Nd2TeS2 (01-11) surface (P-3m1), S termination above Nd, from the bulk band edges; DFT-HSE06 (remark: 4f levels left out); electron affinity χ: 3.3 eV
SrC2O2N2 (R3c), v(N), Wyckoff 18b, (x, y, z) = (0.04, 0.13, 0.38); r2SCAN with HSE06 band edges; ZPL for capture of a valence-band hole (initial charge state 0): 2.93 eV; d_FC (hole capture, initial charge state 0): 1.07 eV; average phonon energy for hole capture in charge state 0: 130 meV; classical energy barrier for hole capture by multiphonon emission at charge 0: 0.81 eV; emission maximum assuming radiative hole capture by a center of charge 0: 1.86 eV; emission linewidth at room temperature for hole capture by the 0 charge state: 0.88 eV
Cd0.114Mg0.886Te (F-43m), random alloy; DFT-HSE06; computed band gap with SOC: 2.81 eV; computed band gap bowing parameter: 0.60 eV
Sn2As2Te5 (P-3m1), v(Te), 2d site at (1/3, 2/3, 0.42), at the chemical potential limit minimizing the defect formation energy; r2SCAN+rVV10 with HSE06 band edges (remark: further charges may be stable); E_form (E_F at midgap): 1.18 eV